Computed values

crystal; case; theory; remark; result
α-cristobalite SiO2(101) terminated by 4.9 non-geminal single silanol groups per nm²; "reaction O-MoOCl3* + H2S → O-MoOCl2(SH)* + HCl (co-reactant's ligand exchange; following O-H* + MoOCl4 → O-MoOCl3* + HCl; the grafted Mo is bonded to one O of the surface), periodic surface cell, 1.63 nm²"; transition-state theory on ωB97M-V//r2SCAN+rVV10; "r2SCAN+rVV10 missed its lab check on barriers; the products lie above the transition state"; "log10 of the rate in s⁻¹ per unoccupied site for gas-phase reactant at 1 Torr crossing the barrier at 100 °C -2.2; log10 of the rate in s⁻¹ per unoccupied site for gas-phase reactant at 1 Torr crossing the barrier at 200 °C -1.4; log10 of the rate in s⁻¹ per unoccupied site for gas-phase reactant at 1 Torr crossing the barrier at 300 °C -0.9; log10 of the rate in s⁻¹ per unoccupied site for gas-phase reactant at 1 Torr crossing the barrier at 400 °C -0.5; common logarithm of the rate constant in s⁻¹ for the adsorbed reactant to cross the barrier at 100 °C 3.9; common logarithm of the rate constant in s⁻¹ for the adsorbed reactant to cross the barrier at 200 °C 5.6"
silicon (100)-(2×1) with a single hydrogen on each dimer atom; "etch step H2O2(g) → H2O (near the surface, with no covalent bond to it) + O (on its neighbour Si and the site's own Si), with the surface's Si-Si (the named bond) parted (the first reaction of H2O2 near the Si-Si back bond of (*Si)SiF3; once the site has reacted with 2 HF), 1.18 nm^2 surface supercell"; transition-state theory on HSE06-D3(BJ)//r2SCAN+rVV10 with a ωB97M-V cluster correction; "r2SCAN+rVV10 missed its lab check on barriers; another bond may react more easily"; "base-10 logarithm of the forward rate per unoccupied site in s⁻¹, from the gas at 1 Torr, 25 °C -12.7; base-10 logarithm of the forward rate per unoccupied site in s⁻¹, from the gas at 1 Torr, 250 °C -6.6; base-10 logarithm of the forward rate per unoccupied site in s⁻¹, from the gas at 1 Torr, 600 °C -3.1; lg(k/s⁻¹) at 25 °C, reactant already adsorbed -6.7; lg(k/s⁻¹) at 250 °C, reactant already adsorbed 1.1; lg(k/s⁻¹) at 600 °C, reactant already adsorbed 5.3"
otherwise H-covered Si(001)-2×1; "reaction SiH4(g) → SiH3* + H* (dissociative adsorption; SiH3 goes to the Ge atom and H to the Si atom) at the two atoms of one dimer (bare Si and bare Ge), 2.36 nm² cell"; transition-state theory on ωB97M-V//r2SCAN+rVV10; r2SCAN+rVV10 missed its lab check on barriers; "log10 of the rate in s⁻¹ per unoccupied site for gas-phase reactant at 1 Torr crossing the barrier at 400 °C 2.4; log10 of the rate in s⁻¹ per unoccupied site for gas-phase reactant at 1 Torr crossing the barrier at 600 °C 2.6; log10 of the rate in s⁻¹ per unoccupied site for gas-phase reactant at 1 Torr crossing the barrier at 800 °C 2.8; log10 of the rate in s⁻¹ per unoccupied site for gas-phase reactant at 1 Torr crossing the barrier at 1000 °C 2.9; common logarithm of the rate constant in s⁻¹ for the adsorbed reactant to cross the barrier at 400 °C 9.0; common logarithm of the rate constant in s⁻¹ for the adsorbed reactant to cross the barrier at 600 °C 9.7"
Si0.75Ge0.25 (001) 2x1, clean, fully strained to Si, in-plane strain −1.0%; reaction PH3(g) → PH2* + H* (dissociative adsorption) at the two atoms of one dimer (bare Ge and bare Ge), periodic surface cell, 2.36 nm²; transition-state theory on rev-vdW-DF2//r2SCAN+rVV10; "r2SCAN+rVV10 missed its lab check on barriers; one random arrangement of the alloy"; "log10 of the rate in s⁻¹ per unoccupied site for gas-phase reactant at 1 Torr crossing the barrier at 400 °C 1.8; log10 of the rate in s⁻¹ per unoccupied site for gas-phase reactant at 1 Torr crossing the barrier at 600 °C 2.0; log10 of the rate in s⁻¹ per unoccupied site for gas-phase reactant at 1 Torr crossing the barrier at 800 °C 2.1; log10 of the rate in s⁻¹ per unoccupied site for gas-phase reactant at 1 Torr crossing the barrier at 1000 °C 2.3"
clean GaN (11-20) facet; "reaction NH3(g) → NH2* + H* (dissociative adsorption; NH2 goes to the Ga atom and H to the N atom) at two bonded surface atoms (bare Ga and bare N), periodic surface cell, 1.14 nm²"; transition-state theory on ωB97M-V//r2SCAN+rVV10; r2SCAN+rVV10 missed its lab check on barriers; "log10 of the rate in s⁻¹ per unoccupied site for gas-phase reactant at 1 Torr crossing the barrier at 700 °C 3.7; log10 of the rate in s⁻¹ per unoccupied site for gas-phase reactant at 1 Torr crossing the barrier at 900 °C 3.6; log10 of the rate in s⁻¹ per unoccupied site for gas-phase reactant at 1 Torr crossing the barrier at 1100 °C 3.5; common logarithm of the rate constant in s⁻¹ for the adsorbed reactant to cross the barrier at 700 °C 6.3; common logarithm of the rate constant in s⁻¹ for the adsorbed reactant to cross the barrier at 900 °C 7.5; common logarithm of the rate constant in s⁻¹ for the adsorbed reactant to cross the barrier at 1100 °C 8.4"
otherwise H-covered Ge(001)-2×1; "reaction C2H2(g) → C2H2* (addition to dangling bonds; one C atom bonds to each site) at the two atoms of one dimer (bare Ge and bare Ge), 2.56 nm² cell"; transition-state theory on HSE06-D3(BJ)//r2SCAN+rVV10; r2SCAN+rVV10 missed its lab check on barriers; "log10 of the rate in s⁻¹ per unoccupied site for gas-phase reactant at 1 Torr crossing the barrier at 300 °C 4.7; log10 of the rate in s⁻¹ per unoccupied site for gas-phase reactant at 1 Torr crossing the barrier at 400 °C 4.4; log10 of the rate in s⁻¹ per unoccupied site for gas-phase reactant at 1 Torr crossing the barrier at 500 °C 4.2; common logarithm of the rate constant in s⁻¹ for the adsorbed reactant to cross the barrier at 300 °C 9.6; common logarithm of the rate constant in s⁻¹ for the adsorbed reactant to cross the barrier at 400 °C 10.0; common logarithm of the rate constant in s⁻¹ for the adsorbed reactant to cross the barrier at 500 °C 10.2"
otherwise bare β2(2×4)-reconstructed GaAs(001) surface; "reaction PH3(g) + CH3* → PH2* + CH4(g) (exchange with a surface group; the molecule's H atom bonds to the surface group's C atom, and the rest of the molecule stays on the surface) at a surface Ga atom at the trench's edge, next to an H-covered As atom, in-plane cell area 2.55 nm²"; transition-state theory on rev-vdW-DF2//r2SCAN+rVV10; not checked against measurements; "log10 of the rate in s⁻¹ per unoccupied site for gas-phase reactant at 1 Torr crossing the barrier at 400 °C -4.3; log10 of the rate in s⁻¹ per unoccupied site for gas-phase reactant at 1 Torr crossing the barrier at 550 °C -3.1; log10 of the rate in s⁻¹ per unoccupied site for gas-phase reactant at 1 Torr crossing the barrier at 700 °C -2.2; common logarithm of the rate constant in s⁻¹ for the adsorbed reactant to cross the barrier at 400 °C 1.7; common logarithm of the rate constant in s⁻¹ for the adsorbed reactant to cross the barrier at 550 °C 3.6; common logarithm of the rate constant in s⁻¹ for the adsorbed reactant to cross the barrier at 700 °C 4.9"
β-Si3N4(0001) with 6.0 NH2 and 6.0 NH per nm²; "reaction N-WCl4* + NH3 → N-WCl3(NH2)* + HCl (co-reactant's ligand exchange; following N-H* + WCl5 → N-WCl4* + HCl; the grafted W is bonded to one N of the surface; one surface proton has also moved), 1.50 nm² cell"; transition-state theory on r2SCAN+rVV10; "this method missed its lab check on barriers; the products lie above the transition state"; "log10 of the rate in s⁻¹ per unoccupied site for gas-phase reactant at 1 Torr crossing the barrier at 200 °C -1.2; log10 of the rate in s⁻¹ per unoccupied site for gas-phase reactant at 1 Torr crossing the barrier at 300 °C -0.7; log10 of the rate in s⁻¹ per unoccupied site for gas-phase reactant at 1 Torr crossing the barrier at 400 °C -0.3; common logarithm of the rate constant in s⁻¹ for the adsorbed reactant to cross the barrier at 100 °C -3.3; common logarithm of the rate constant in s⁻¹ for the adsorbed reactant to cross the barrier at 200 °C -0.1; common logarithm of the rate constant in s⁻¹ for the adsorbed reactant to cross the barrier at 300 °C 2.0"